Calculated properties

Compound  Case  Theory  Remark  Result
hexagonal CdS(10-10) on a tetragonal BaTiO$_{3}$(100) substrate  -  r2SCAN+rVV10 with HSE06 band edges  -  valence band offset ΔE$_{v}$ (positive if lower in BaTiO$_{3}$) 1.55 eV; conduction band offset ΔE$_{c}$ (positive if lower in BaTiO$_{3}$) 0.45 eV
cubic Xe(100) on a rhombohedral FeBO$_{3}$(10-11) substrate  -  r2SCAN+rVV10 with HSE06 band edges  -  valence band offset ΔE$_{v}$ (positive if lower in FeBO$_{3}$) -0.28 eV; conduction band offset ΔE$_{c}$ (positive if lower in FeBO$_{3}$) 2.95 eV
O in place of C at the interface of TiC(111) on 4H-SiC(0001)  3.05×10¹⁴ per cm²  HSE  the cell has a built-in field; a lone dopant may differ; an idealized interface; the same calculation in r2SCAN failed its lab check on Si and Ge  n-type SBH 1.16 eV; barrier height for hole injection from the contact 1.98 eV
P6/mmm CoSn(10-10) on P63/mmc CrSb(0001)  -  r2SCAN+rVV10  -  work of separation 2.74 J/m^2; minimum atom–atom distance between film and substrate 2.48 Å; CPD 0.87 eV
Ni$_{2}$In$_{3}$/AlGaN$_{2}$(0001) Schottky junction  -  r2SCAN with HSE06 band edges  this method failed its lab check  Schottky barrier Φ$_{n}$ 1.67 eV; Schottky barrier Φ$_{p}$ 2.51 eV
film of cubic Fe(111) on rhombohedral TlErS$_{2}$(0001)  -  r2SCAN+rVV10 with HSE06 band edges  this method failed a lab check: a barrier's change between two metals on one substrate; 4f levels left out  Schottky barrier Φ$_{n}$ 0.52 eV; Schottky barrier Φ$_{p}$ 1.29 eV
Pnma TiSi(001) on Pnma MoO3(100)  -  r2SCAN+rVV10 with HSE06 band edges  this method failed a lab check: a barrier's change between two metals on one substrate  Schottky barrier Φ$_{n}$ 0.27 eV; Schottky barrier Φ$_{p}$ 2.93 eV
amorphous Si$_{0.6}$Al$_{0.4}$O$_{1.8}$/1L WSe$_{2}$ stack  -  r2SCAN with hybrid band edges  a learned potential made the glass; this method failed its lab check  conduction band offset ΔE$_{c}$ (positive if lower in WSe$_{2}$) 1.745 eV; valence band offset ΔE$_{v}$ (positive if lower in Si$_{0.6}$Al$_{0.4}$O$_{1.8}$) 5.201 eV
tetragonal AlInP$_{2}$(112) [zincblende (110)] on top of cubic La$_{2}$O$_{3}$(110)  -  r2SCAN+rVV10  -  work of separation 1.65 J/m^2; minimum atom–atom distance between film and substrate 1.77 Å; dipole potential step across the interface 3.00 eV
Ag(111) on a rutile-type GeO$_{2}$(110) substrate  -  r2SCAN+rVV10  this method failed a lab check: a work of adhesion's change between two substrates  work of separation 1.03 J/m^2; work of adhesion (lesser of the work of separation and twice the metal surface energy) 1.03 J/m^2; wetting angle θ 99 deg
P_Si substitutional defect at the Ti$_{3}$SiC$_{2}$(0001)//4H-SiC(0001) interface  3.05×10¹⁴ per cm²  HSE  an idealized interface; the same calculation in r2SCAN failed its lab check on Si and Ge  relative energy of the dopant on a bulk-like Si site in 4H-SiC, referenced to the main interface site 1.51 eV; E$_{rel}$ (X_Si, layer 3 of 4H-SiC) vs. main interface site 0.83 eV; energy of the impurity substituting for Si in the first atomic layer of 4H-SiC, relative to the main interface site 0.00 eV; E(Si site, bulk Ti$_{3}$SiC$_{2}$) − E(main interface site) -1.15 eV
crystalline ZrAlC$_{2}$ gate on amorphous ZrO$_{2}$, with 7 O/nm² at the interface  -  r²SCAN  a learned potential made the glass  Φ$_{m}$ of the separated electrode 5.544 eV